DFT results

ordered W0.875Mo0.125 (C2/m), neutral H_{i} center, 32-atom cell, Mo-rich
functional: PET-OMAD-S (machine-learned potential)
energy of formation: 0.72 eV

ordered Ge0.25Si0.75 (P3m1), neutral V_{Ge} center (site 3 of 4), 48-atom cell, Si-rich
functional: MACE-MPA-0 (machine-learned potential)
energy of formation: 2.20 eV

Hf2Zr2CN3 (P-3m1), neutral Zr vacancy, 32-atom cell, from the pure elements
functional: SCAN
remark: doubtful: it includes the strain energy of another functional's geometry
energy of formation: 4.77 eV

MgZnTe2 (Pmn21), neutral Mg vacancy, 32-atom cell, from the pure elements
functional: DFT-PBE
energy of formation: 3.56 eV

ZrHf2CN2 (P3m1), neutral V_{N} center (next to 6 Hf), 24-atom cell, from the pure elements
functional: PET-OMat-S (machine-learned potential)
energy of formation: 3.60 eV

WSSe (P-6m2), neutral S_{Se} center (site 1 of 2), 36-atom cell, from the pure elements
functional: PBE+D3(BJ)
energy of formation: -0.63 eV

rock-salt lead(II) selenide (Fm-3m), neutral O_{i} center, 32-atom cell, Pb-rich
functional: DFT-PBE
energy of formation: -0.25 eV

LaSi2TaO8 (I-4m2), neutral V_{Si} center (site 1 of 2), 36-atom cell, from the pure elements
functional: SevenNet-l3i5+D3(BJ) (machine-learned potential)
energy of formation: 10.23 eV